DFT results

With LAK on r2SCAN geometries, we obtain for an O atom (bonded to 1 In, 1 Ga and 2 Zn; 3.56 Å from the defect) at an O vacancy (charge +2; the missing O was bonded to 1 In, 1 Ga and 2 Zn; nearest metals Zn at 1.9 Å, Ga at 2.0 Å, Zn at 2.4 Å, In at 2.5 Å and Ga at 3.2 Å) in glassy InGaZnO4 (remark: such values missed their lab check; a learned potential made the glass) a ¹⁷O C_Q of -1.83 MHz.
With harmonic transition-state theory on r2SCAN+rVV10//rev-vdW-DF2, we obtain for the reaction Hf(MeCp)(NH)* → Hf(NH)* + (MeCp)* on Hf/N-terminated HfN(100) (remark: the same calculation in rev-vdW-DF2 missed its lab check on barriers; close to its periodic image, so may depend on the cell's size) a log10 of the forward rate coefficient in s⁻¹ at 200 °C of -7.4, a log10 of the forward rate coefficient in s⁻¹ at 300 °C of -4.0, a log10 of the forward rate coefficient in s⁻¹ at 400 °C of -1.7 and a log10(k_rev/s⁻¹) at 300 °C, per site at unit coverages of 4.9.
With DFT (LDA), we obtain for layered hexagonal ZnO alloyed with Cd (8.33% of the cation sublattice), flat layers imposed (in-plane lattice fixed to that of wurtzite (0001) at -3% biaxial strain, one Zn44Cd4O48 special quasirandom structure) (remark: not checked against measurements) an a-axis lattice constant of 3.121 Å and a cell length c of 5.616 Å.
With PBEsol on HSE06 geometries, we obtain for Rh_i in alpha-Al2O3 (charge +1, spin 1, about S6 symmetry, nucleus: Rh with 6 O at 2.15 Å and 2 Al at 2.24 Å, part of the defect and with the most spin) (remark: transition-metal guests' couplings missed their lab check; the orbital term is left out, and may be large) a Fermi contact hyperfine coupling of ¹⁰³Rh of 42.6 MHz and an anisotropic ¹⁰³Rh hyperfine constant b (A∥ = a + 2b) of 2.80 MHz.